stishovite (SiO<sub>2</sub>), neutral point defect H<sub>i</sub>, 48-atom cell, Si-rich | r²SCAN | formation energy 6.44 eV
CuAu-ordered GaP<sub>0.5</sub>As<sub>0.5</sub>, neutral point defect v<sub>Ga</sub>, 32-atom cell, from the pure elements | LDA (remark: doubtful: it includes the strain energy of another functional's geometry) | formation energy 3.97 eV
Al2SeS [P-6m2], neutral Se vacancy, 32-atom cell, from the pure elements | PBE+D3(BJ) | formation energy 3.06 eV
ordered Sn<sub>0.25</sub>Ge<sub>0.5</sub>Si<sub>0.25</sub>O<sub>2</sub> [Cmm2, orthorhombic], neutral point defect Sn<sub>Ge</sub> (site 1 of 2), 24-atom cell, from the pure elements | PBEsol (remark: doubtful: it includes the strain energy of another functional's geometry) | formation energy 0.28 eV
GaS [R-3m, rhombohedral], neutral point defect S<sub>i</sub>, under +2.4% of biaxial strain in the (0001) plane, 52-atom cell, S-rich | r²SCAN+D4 (remark: doubtful: it includes the strain energy of another functional's geometry) | formation energy 1.49 eV
BaCaGa4P4 [P-3m1], neutral Ca interstitial, 30-atom cell, from the pure elements | PBE | formation energy 0.10 eV
CuAu-type NaBi, neutral point defect O<sub>i</sub>, 32-atom cell, Bi-rich | PBEsol | formation energy -2.09 eV
CV<sub>2</sub> [P-3m1, trigonal], neutral point defect Va<sub>V</sub>, 27-atom cell, V-rich | rev-vdW-DF2 (remark: doubtful: it includes the strain energy of another functional's geometry) | formation energy 4.49 eV
ordered Cd<sub>0.5</sub>Zn<sub>0.5</sub>O [P3m1, trigonal], neutral point defect v<sub>Zn</sub> (site 1 of 2), 32-atom cell, from the pure elements | PET-OMat-S (machine-learned potential) | formation energy 5.47 eV
InGaZnO<sub>4</sub> [R3m, rhombohedral], neutral point defect Ga<sub>In</sub>, 28-atom cell, from the pure elements | PBEsol | formation energy -0.27 eV
LaYAl<sub>2</sub>O<sub>6</sub> [Imm2, orthorhombic], neutral point defect Al<sub>Y</sub>, 40-atom cell, from the pure elements | MACE-MPA-0+D3(BJ) (machine-learned potential) | formation energy 4.12 eV
ordered TiGa<sub>0.25</sub>Al<sub>0.75</sub> [Cmmm, orthorhombic], neutral point defect v<sub>Al</sub> (next to 2 Al, 2 Ga and 8 Ti), 32-atom cell, from the pure elements | PET-OMat-S (machine-learned potential) | formation energy 2.40 eV